{"compound": "H diffusion along the Σ11 [1-10] symmetric tilt boundary with a (113) boundary plane in fcc Au", "method": "r2SCAN", "remark": "this method missed its lab check", "segregation energy, E_seg, with respect to the most stable bulk site in Au (negative for attraction) [eV]": -0.24}